Computed values

hexagonal Mn$_{3}$GeN$_{2}$ (space group P6$_{3}$/mmc) was studied in MACE-MPA-0 (machine-learned potential), where its Hill-averaged shear modulus G$_{H}$ equals 49.05 GPa, its Young's modulus (Voigt–Reuss–Hill average) equals 120.8 GPa, its elastic tensor component C$_{11}$ equals 156.2 GPa, its elastic tensor component C$_{12}$ equals 32.92 GPa, its elastic tensor component C$_{13}$ equals 32.84 GPa and its elastic tensor component C$_{33}$ equals 163.9 GPa.
Within PET-OMat-S (machine-learned potential), orthorhombic Fe$_{3}$Cu (space group Cmcm) is found to have a Hill-averaged shear modulus G$_{H}$ of 32.44 GPa, a Young's modulus (Voigt–Reuss–Hill average) of 91.11 GPa, a maximum zone-centre vibrational frequency of the computational cell of 285.5 1/cm, a relative energy E$_{rel}$ (reference: P63/mmc ordering) of -25.68 meV atom⁻¹, a VRH Poisson's ratio of 0.404 and a speed of sound (longitudinal, polycrystalline) of 4.967 km/s.
MnFe8Co3Pt4 (space group P4mm) was studied in PET-OMat-S (machine-learned potential), where its Hill-averaged shear modulus G$_{H}$ equals 71.52 GPa, its Young's modulus (Voigt–Reuss–Hill average) equals 191.0 GPa, its elastic tensor component C$_{11}$ equals 274.7 GPa, its elastic tensor component C$_{12}$ equals 130.3 GPa, its elastic tensor component C$_{13}$ equals 170.4 GPa and its elastic tensor component C$_{33}$ equals 248.4 GPa.
Within PBEsol, TlSe-type TlInS2 (space group I4/mcm) is found to have a Hill-averaged shear modulus G$_{H}$ of 15.23 GPa, a Young's modulus (Voigt–Reuss–Hill average) of 39.58 GPa, an elastic tensor component C$_{11}$ of 52.48 GPa, an elastic tensor component C$_{12}$ of 16.98 GPa and an elastic tensor component C$_{13}$ of 17.55 GPa.
trigonal ordered Sr$_{0.5}$Ca$_{0.5}$O (space group P$\bar{3}$m1) was studied in MACE-MPA-0 (machine-learned potential), where its Hill-averaged shear modulus G$_{H}$ equals 47.76 GPa, its Young's modulus (Voigt–Reuss–Hill average) equals 122.5 GPa, its elastic tensor component C$_{11}$ equals 176.4 GPa, its elastic tensor component C$_{12}$ equals 76.02 GPa, its elastic tensor component C$_{13}$ equals 23.65 GPa and its elastic tensor component C$_{33}$ equals 247.6 GPa.
Within PET-OMat-S (machine-learned potential), orthorhombic U$_{2}$CoPtPb (space group Pmc2$_{1}$) is found to have a Hill-averaged shear modulus G$_{H}$ of 27.36 GPa, a Young's modulus (Voigt–Reuss–Hill average) of 75.54 GPa, a VRH Poisson's ratio of 0.381, a speed of sound (longitudinal, polycrystalline) of 3.080 km/s, an aggregate shear-wave velocity V$_{S}$ of 1.352 km/s and a θ$_{D}$^el of 165.3 K.
Within MACE-MPA-0 (machine-learned potential), CoPtRu6Si8 (space group Pm, no. 6) is found to have a Hill-averaged shear modulus G$_{H}$ of 106.2 GPa, a Young's modulus (Voigt–Reuss–Hill average) of 269.8 GPa, a VRH Poisson's ratio of 0.270, a speed of sound (longitudinal, polycrystalline) of 6.407 km/s, an aggregate shear-wave velocity V$_{S}$ of 3.597 km/s and a θ$_{D}$^el of 497.8 K.
AlGaN2 (space group P-3m1) was studied in optPBE-vdW, where its Hill-averaged shear modulus G$_{H}$ equals 171.0 GPa, its Young's modulus (Voigt–Reuss–Hill average) equals 411.0 GPa, its elastic tensor component C$_{11}$ equals 512.1 GPa, its elastic tensor component C$_{12}$ equals 114.8 GPa and its elastic tensor component C$_{13}$ equals 62.67 GPa.
orthorhombic HfV$_{2}$C (space group Cmcm) was studied in MACE-MPA-0 (machine-learned potential), where its Hill-averaged shear modulus G$_{H}$ equals 72.32 GPa, its Young's modulus (Voigt–Reuss–Hill average) equals 189.9 GPa, its VRH Poisson's ratio equals 0.313, its speed of sound (longitudinal, polycrystalline) equals 5.297 km/s, its aggregate shear-wave velocity V$_{S}$ equals 2.762 km/s and its θ$_{D}$^el equals 393.3 K.
monoclinic Sc$_{2}$Pd$_{3}$Au$_{4}$ (space group C2/m) was studied in PET-MAD-S 1.6 (machine-learned potential), where its Hill-averaged shear modulus G$_{H}$ equals 39.02 GPa, its Young's modulus (Voigt–Reuss–Hill average) equals 105.5 GPa, its VRH Poisson's ratio equals 0.351, its speed of sound (longitudinal, polycrystalline) equals 3.615 km/s, its aggregate shear-wave velocity V$_{S}$ equals 1.731 km/s and its θ$_{D}$^el equals 225.5 K.
Within SevenNet-0 (machine-learned potential), orthorhombic TaSn$_{2}$ (space group Fddd) is found to have a Hill-averaged shear modulus G$_{H}$ of 22.88 GPa, a Young's modulus (Voigt–Reuss–Hill average) of 63.15 GPa, a VRH Poisson's ratio of 0.380, a speed of sound (longitudinal, polycrystalline) of 3.389 km/s, an aggregate shear-wave velocity V$_{S}$ of 1.492 km/s and a θ$_{D}$^el of 177.6 K.
Within PET-OMAD-S (machine-learned potential), Tl4HClBr2 (space group P2/m) is found to have a Hill-averaged shear modulus G$_{H}$ of 5.36 GPa, a Young's modulus (Voigt–Reuss–Hill average) of 14.68 GPa, a VRH Poisson's ratio of 0.370, a speed of sound (longitudinal, polycrystalline) of 1.918 km/s, an aggregate shear-wave velocity V$_{S}$ of 0.872 km/s and a θ$_{D}$^el of 94.35 K.
Within PET-OMat-S (machine-learned potential), tetragonal TaMn$_{4}$Mo$_{5}$ (space group P4/mmm) is found to have a Hill-averaged shear modulus G$_{H}$ of 60.01 GPa, a Young's modulus (Voigt–Reuss–Hill average) of 161.4 GPa, an elastic tensor component C$_{11}$ of 238.8 GPa, an elastic tensor component C$_{12}$ of 150.4 GPa, an elastic tensor component C$_{13}$ of 130.3 GPa and an elastic tensor component C$_{33}$ of 264.5 GPa.
Within MACE-MPA-0 (machine-learned potential), Cd3Hg3S4Te2 (space group P3m1) is found to have a Hill-averaged shear modulus G$_{H}$ of 13.26 GPa, a Young's modulus (Voigt–Reuss–Hill average) of 35.91 GPa, an elastic tensor component C$_{11}$ of 57.90 GPa, an elastic tensor component C$_{12}$ of 33.93 GPa, an elastic tensor component C$_{13}$ of 29.49 GPa and an elastic tensor component C$_{33}$ of 67.93 GPa.
Within MACE-MPA-0 (machine-learned potential), tetragonal SrPd$_{2}$Si$_{2}$ (space group P4/nmm) is found to have a Hill-averaged shear modulus G$_{H}$ of 35.60 GPa, a Young's modulus (Voigt–Reuss–Hill average) of 94.27 GPa, an elastic tensor component C$_{11}$ of 147.7 GPa, an elastic tensor component C$_{12}$ of 44.55 GPa, an elastic tensor component C$_{13}$ of 72.54 GPa and an elastic tensor component C$_{33}$ of 128.8 GPa.
Within MACE-MPA-0 (machine-learned potential), trigonal PdRuF$_{6}$ (space group P312) is found to have a Hill-averaged shear modulus G$_{H}$ of 19.34 GPa, a Young's modulus (Voigt–Reuss–Hill average) of 50.32 GPa, an elastic tensor component C$_{11}$ of 66.00 GPa, an elastic tensor component C$_{12}$ of 30.63 GPa, an elastic tensor component C$_{13}$ of 28.47 GPa and an elastic tensor component C$_{33}$ of 72.79 GPa.
tetragonal NdBiSbO$_{4}$Br (space group I4/mmm) was studied in MACE-MPA-0 (machine-learned potential), where its Hill-averaged shear modulus G$_{H}$ equals 27.83 GPa, its Young's modulus (Voigt–Reuss–Hill average) equals 74.40 GPa, its elastic tensor component C$_{11}$ equals 199.1 GPa, its elastic tensor component C$_{12}$ equals 51.22 GPa, its elastic tensor component C$_{13}$ equals 37.12 GPa and its elastic tensor component C$_{33}$ equals 88.72 GPa.
rhombohedral CdAl$_{4}$P$_{4}$Te (space group R3m) was studied in PET-OMat-S (machine-learned potential), where its Hill-averaged shear modulus G$_{H}$ equals 32.66 GPa, its Young's modulus (Voigt–Reuss–Hill average) equals 84.57 GPa, its elastic tensor component C$_{11}$ equals 120.0 GPa, its elastic tensor component C$_{12}$ equals 41.92 GPa, its elastic tensor component C$_{13}$ equals 38.22 GPa and its elastic tensor component C$_{33}$ equals 142.2 GPa.
Within rev-vdW-DF2, rhombohedral BaIn$_{2}$O$_{4}$ (space group R$\bar{3}$m) is found to have a Hill-averaged shear modulus G$_{H}$ of 26.50 GPa, a Young's modulus (Voigt–Reuss–Hill average) of 72.43 GPa, an elastic tensor component C$_{11}$ of 103.2 GPa, an elastic tensor component C$_{12}$ of 69.24 GPa, an elastic tensor component C$_{13}$ of 80.46 GPa and an elastic tensor component C$_{33}$ of 185.7 GPa.
Within PET-MAD-S 1.6 (machine-learned potential), KNaPo (space group P4/nmm) is found to have a Hill-averaged shear modulus G$_{H}$ of 9.06 GPa, a Young's modulus (Voigt–Reuss–Hill average) of 22.83 GPa, an elastic tensor component C$_{11}$ of 31.53 GPa, an elastic tensor component C$_{12}$ of 4.65 GPa, an elastic tensor component C$_{13}$ of 11.33 GPa and an elastic tensor component C$_{33}$ of 24.42 GPa.
rhombohedral ordered Hf$_{0.75}$Zr$_{0.25}$Fe$_{2}$ (space group R3m) was studied in PET-OMat-S (machine-learned potential), where its Hill-averaged shear modulus G$_{H}$ equals 65.24 GPa, its Young's modulus (Voigt–Reuss–Hill average) equals 164.3 GPa, its elastic tensor component C$_{11}$ equals 205.6 GPa, its elastic tensor component C$_{12}$ equals 70.44 GPa, its elastic tensor component C$_{13}$ equals 65.29 GPa and its elastic tensor component C$_{33}$ equals 209.3 GPa.
Within PET-OMat-S (machine-learned potential), Ta3Nb4Rh6 (space group R-3m) is found to have a Hill-averaged shear modulus G$_{H}$ of 88.43 GPa, a Young's modulus (Voigt–Reuss–Hill average) of 233.9 GPa, an elastic tensor component C$_{11}$ of 357.8 GPa, an elastic tensor component C$_{12}$ of 143.1 GPa, an elastic tensor component C$_{13}$ of 154.4 GPa and an elastic tensor component C$_{33}$ of 359.1 GPa.
Co2Pd2Cu3 (space group Imm2) was studied in PET-OMat-S (machine-learned potential), where its Hill-averaged shear modulus G$_{H}$ equals 60.16 GPa, its Young's modulus (Voigt–Reuss–Hill average) equals 160.2 GPa, its VRH Poisson's ratio equals 0.331, its speed of sound (longitudinal, polycrystalline) equals 4.950 km/s, its aggregate shear-wave velocity V$_{S}$ equals 2.486 km/s and its θ$_{D}$^el equals 355.7 K.
Within r2SCAN, VNi7 (space group P-6m2) is found to have a Hill-averaged shear modulus G$_{H}$ of 86.75 GPa, a Young's modulus (Voigt–Reuss–Hill average) of 231.7 GPa, an elastic tensor component C$_{11}$ of 367.8 GPa, an elastic tensor component C$_{12}$ of 185.2 GPa, an elastic tensor component C$_{13}$ of 147.2 GPa and an elastic tensor component C$_{33}$ of 418.2 GPa.